Computed values

Within DFT-LDA, TaYSe5S [Pm] (remark: doubtful: it includes the strain energy of another functional's geometry) is found to have an energy relative to the composition-weighted average of YTaS6 and YTaSe6 in their Pm forms of 22.80 meV per atom.